Q: What does TASK give for A15 Mo3Al (remark: not checked against measurements)?
A: The ballistic conductance per unit area across the (001) plane is 0.556 ×10¹⁵ S/m², the ballistic conductance per unit area across the (110) plane is 0.488 ×10¹⁵ S/m², the ballistic conductance per unit area across the (111) plane is 0.498 ×10¹⁵ S/m² and the average Sharvin conductance per unit area over all plane orientations is 0.515 ×10¹⁵ S/m².

Task: estimate the PBEsol result for LiIrAl2 (Fm-3m, No. 225) (remark: not checked against measurements).
Answer: ballistic conductance per unit area across the (001) plane 0.899 ×10¹⁵ S/m², ballistic conductance per unit area across the (110) plane 0.887 ×10¹⁵ S/m², ballistic conductance per unit area across the (111) plane 0.873 ×10¹⁵ S/m² and average Sharvin conductance per unit area over all plane orientations 0.891 ×10¹⁵ S/m²

Task: estimate the r2SCAN result for ScAg2In (Fm-3m, No. 225) (r2SCAN structure).
Answer: ballistic conductance per unit area across the (001) plane 0.470 ×10¹⁵ S/m², ballistic conductance per unit area across the (110) plane 0.477 ×10¹⁵ S/m² and ballistic conductance per unit area across the (111) plane 0.510 ×10¹⁵ S/m²

Task: estimate the PBEsol result for ScAu2 (I4/mmm, No. 139) (r2SCAN structure).
Answer: ballistic conductance per unit area across the (001) plane 0.422 ×10¹⁵ S/m², ballistic conductance per unit area across the (100) plane 0.448 ×10¹⁵ S/m², ballistic conductance per unit area across the (110) plane 0.487 ×10¹⁵ S/m², ballistic conductance per unit area across the (101) plane 0.462 ×10¹⁵ S/m² and ballistic conductance per unit area across the (111) plane 0.481 ×10¹⁵ S/m²

Q: What does LAK give for Hf2Pd2In (P4/mbm) (r2SCAN structure)?
A: The ballistic conductance per unit area across the (001) plane is 0.714 ×10¹⁵ S/m², the ballistic conductance per unit area across the (100) plane is 0.282 ×10¹⁵ S/m², the ballistic conductance per unit area across the (110) plane is 0.259 ×10¹⁵ S/m², the ballistic conductance per unit area across the (101) plane is 0.663 ×10¹⁵ S/m² and the ballistic conductance per unit area across the (111) plane is 0.625 ×10¹⁵ S/m².

Task: estimate the HSE06 result for NbIrSi (Pnma) (r2SCAN structure, axes b < a < c).
Answer: ballistic conductance per unit area across the (001) plane 0.130 ×10¹⁵ S/m², ballistic conductance per unit area across the (100) plane 0.140 ×10¹⁵ S/m², ballistic conductance per unit area across the (010) plane 0.168 ×10¹⁵ S/m², ballistic conductance per unit area across the (110) plane 0.160 ×10¹⁵ S/m², ballistic conductance per unit area across the (101) plane 0.136 ×10¹⁵ S/m² and ballistic conductance per unit area across the (011) plane 0.163 ×10¹⁵ S/m²

Task: estimate the RPBE result for LiRhAl2 (Fm-3m) (remark: not checked against measurements).
Answer: ballistic conductance per unit area across the (001) plane 0.882 ×10¹⁵ S/m², ballistic conductance per unit area across the (110) plane 0.863 ×10¹⁵ S/m², ballistic conductance per unit area across the (111) plane 0.877 ×10¹⁵ S/m² and average Sharvin conductance per unit area over all plane orientations 0.875 ×10¹⁵ S/m²

Q: What does r2SCAN+SOC give for SrCo2Al9 (P6/mmm, No. 191) (r2SCAN structure)?
A: The ballistic conductance per unit area across the (0001) plane is 0.268 ×10¹⁵ S/m², the ballistic conductance per unit area across the (10-10) plane is 0.185 ×10¹⁵ S/m², the ballistic conductance per unit area across the (11-20) plane is 0.182 ×10¹⁵ S/m² and the ballistic conductance per unit area across the (10-11) plane is 0.261 ×10¹⁵ S/m².

Q: What does PBEsol give for Mg4Ir7As6 (Im-3m) (r2SCAN structure)?
A: The ballistic conductance per unit area across the (001) plane is 0.291 ×10¹⁵ S/m², the ballistic conductance per unit area across the (110) plane is 0.310 ×10¹⁵ S/m² and the ballistic conductance per unit area across the (111) plane is 0.320 ×10¹⁵ S/m².

Q: What does LAK give for ScOsB2 (Pnma, No. 62) (r2SCAN structure, axes b < a < c)?
A: The ballistic conductance per unit area across the (111) plane is 0.235 ×10¹⁵ S/m².

Task: estimate the r2SCAN result for Y2Ir3Ge5 (Ibam, No. 72) (r2SCAN structure, axes c < a < b).
Answer: ballistic conductance per unit area across the (001) plane 0.247 ×10¹⁵ S/m², ballistic conductance per unit area across the (100) plane 0.226 ×10¹⁵ S/m², ballistic conductance per unit area across the (010) plane 0.250 ×10¹⁵ S/m², ballistic conductance per unit area across the (110) plane 0.249 ×10¹⁵ S/m², ballistic conductance per unit area across the (101) plane 0.243 ×10¹⁵ S/m² and ballistic conductance per unit area across the (011) plane 0.251 ×10¹⁵ S/m²

Task: estimate the r2SCAN result for YNiAl2 (Cmcm, No. 63) (r2SCAN structure, axes a < c < b).
Answer: ballistic conductance per unit area across the (111) plane 0.484 ×10¹⁵ S/m²

Task: estimate the PBEsol result for Ni2SnP (Pnma, No. 62) (r2SCAN structure, axes b < c < a).
Answer: ballistic conductance per unit area across the (111) plane 0.578 ×10¹⁵ S/m²

Task: estimate the PBEsol result for Nb5Te4 (I4/m, No. 87) (r2SCAN structure).
Answer: ballistic conductance per unit area across the (001) plane 0.402 ×10¹⁵ S/m², ballistic conductance per unit area across the (100) plane 0.263 ×10¹⁵ S/m², ballistic conductance per unit area across the (110) plane 0.264 ×10¹⁵ S/m², ballistic conductance per unit area across the (101) plane 0.386 ×10¹⁵ S/m² and ballistic conductance per unit area across the (111) plane 0.374 ×10¹⁵ S/m²

Q: What does LAK give for Rh2Ge (Pnma, No. 62) (r2SCAN structure, axes b < a < c)?
A: The ballistic conductance per unit area across the (001) plane is 0.539 ×10¹⁵ S/m², the ballistic conductance per unit area across the (100) plane is 0.466 ×10¹⁵ S/m², the ballistic conductance per unit area across the (010) plane is 0.471 ×10¹⁵ S/m², the ballistic conductance per unit area across the (110) plane is 0.476 ×10¹⁵ S/m², the ballistic conductance per unit area across the (101) plane is 0.504 ×10¹⁵ S/m² and the ballistic conductance per unit area across the (011) plane is 0.507 ×10¹⁵ S/m².

Q: What does r2SCAN give for SrPtIn4 (Cmcm) (r2SCAN structure, axes a < c < b)?
A: The ballistic conductance per unit area across the (001) plane is 0.402 ×10¹⁵ S/m², the ballistic conductance per unit area across the (100) plane is 0.491 ×10¹⁵ S/m², the ballistic conductance per unit area across the (010) plane is 0.330 ×10¹⁵ S/m², the ballistic conductance per unit area across the (110) plane is 0.481 ×10¹⁵ S/m², the ballistic conductance per unit area across the (101) plane is 0.468 ×10¹⁵ S/m² and the ballistic conductance per unit area across the (011) plane is 0.404 ×10¹⁵ S/m².